Computed values

Calculations on a (110) thin film of FeMn₄Ni₄Pt (≈9-Å-thick layer with the outermost Mn substituted by Co, indices in the ordered crystal's lattice basis) with HSE06 yield a work function Φ of 4.00 eV. With WC, we obtain for the (110) facet of CrGa₂Ir (space group Fm3̄m) (10.7 Å thick layer) a work function Φ of 4.77 eV. With r2SCAN, we obtain for the (110) facet of Nb₃V (space group Fm3̄m) (9.1 Å thick layer) a work function Φ of 4.62 eV. With r2SCAN, we obtain for the (010) surface of VRuO3 (space group P-1) (8.5 Å film) (remark: doubtful) a work function Φ of 4.38 eV. With rev-vdW-DF2, we obtain for the (112̄0) facet of CSbTi₂ (space group R3̄m) (8.0 Å thick layer) a work function Φ of 4.05 eV. With HSE06, we obtain for the (010) facet of PdPtSe₃Te (space group Pc) (12.0 Å thick layer) a work function Φ of 4.74 eV. With LDA, we obtain for the (110) facet of CoIn₂Sc₃ (space group P4/mmm) (9.0 Å thick layer) a work function Φ of 4.03 eV. With HISS, we obtain for a 2D sheet of titanium(I) fluoride (space group R3̄m) (4 monolayers) a work function Φ of 3.77 eV. Calculations on the (010) facet of Fe₅Ni (space group C2/m) (14.6 Å thick layer) with vdW-DF2 (remark: not the ground state; doubtful) yield a work function Φ of 4.50 eV. With HSE06, we obtain for the (311) facet of platinum (space group Fm3̄m) (5.9 Å thick layer) a work function Φ of 6.09 eV. As measured, Pt (Fm-3m) has a work function of 5.7 eV. With optB88-vdW, we obtain for the (10-10) surface of Y2Pt3Cu (space group P63/mmc) (14.1 Å film) a work function Φ of 3.67 eV. Calculations on the (101̄0) facet of RhSb₂Sr₆ (space group P6̄2m) (22.5 Å thick layer) with r2SCAN+SOC yield a work function Φ of 2.39 eV. With r2SCAN, we obtain for the (100) surface of Rb2NiSb2 (space group Cmcm) (11.0 Å film) a work function Φ of 2.94 eV. Calculations on the (0001) surface of CuZnAs (space group P-3m1) (7.2 Å film) with MVS yield a work function Φ of 5.39 eV. Calculations on the (110) facet of Hf₂IrMn (space group P4/mmm) (11.2 Å thick layer) with HSE06 yield a work function Φ of 4.19 eV. With rev-vdW-DF2, we obtain for a (001) film of Sr3Au2Ge2 (about 14 Å thick (on the ordered crystal's own axes), with Ba for the outermost Sr) a work function Φ of 2.75 eV. With PBEsol+SOC, we obtain for the (110) facet of GaHfSc₂ (space group P4/mmm) (4.5 Å thick layer) a work function Φ of 3.66 eV. Calculations on the (100) facet of GeIr (space group Pnma) (8.3 Å thick layer) with HSE06 yield a work function Φ of 4.87 eV. With PBEsol, we obtain for the (100) facet of cobalt digermanide (space group C2/m) (7.2 Å thick layer) a work function Φ of 4.71 eV. With HSE06, we obtain for a (101̄0) thin film of Ca₃Ge₂In₃Rh (≈13-Å-thick layer with the outermost Ca substituted by Ba, indices in the ordered crystal's lattice basis) a work function Φ of 2.28 eV. Calculations on a (010) thin film of manganese(II) orthogermanate (approx. thickness 14 Å, Zn instead of the outermost Mn) with PBEsol yield a work function Φ of 4.40 eV. Calculations on the (110) facet of CoCu₃Ni (space group I4mm) (7.0 Å thick layer) with PBEsol yield a work function Φ of 4.77 eV. Calculations on a (010) film of Zr3Pt3ZnAl2 (about 12 Å thick ({10-10} on the underlying hexagonal axes), with Ni for the outermost Pt) with r2SCAN yield a work function Φ of 3.84 eV. Calculations on the (101) facet of Mo₂Ni (space group I4/mcm) (5.5 Å thick layer) with r2SCAN yield a work function Φ of 4.53 eV. With PBEsol, we obtain for the (001) facet of AsPd₂Te (space group P2₁/c) (8.6 Å thick layer) a work function Φ of 4.73 eV. With HSE06, we obtain for the (100) facet of AlAu₈Pd₂ (space group C2/m) (20.7 Å thick layer) a work function Φ of 4.82 eV. Calculations on the (010) facet of Mo₃Ta₃W₂ (space group Immm) (4.5 Å thick layer) with PBEsol yield a work function Φ of 4.62 eV. Calculations on a sheet of MnCoS2 (space group P-4m2) (3 layers) with r2SCAN+D3(BJ) yield a work function Φ of 4.99 eV. With r2SCAN, we obtain for the (001) facet of LaPb (space group I4₁/amd) (22.1 Å thick layer) a work function Φ of 2.87 eV. Calculations on the (110) facet of CoCuNiTi (space group P4mm) (6.3 Å thick layer) with LDA yield a work function Φ of 4.94 eV. Calculations on the (010) facet of CuNi₃ (space group C2/m) (7.4 Å thick layer) with HISS (remark: doubtful) yield a work function Φ of 4.23 eV. With r2SCAN+SOC, we obtain for the (112̄0) facet of AuBaMgZn (space group R3m) (4.7 Å thick layer) a work function Φ of 2.53 eV.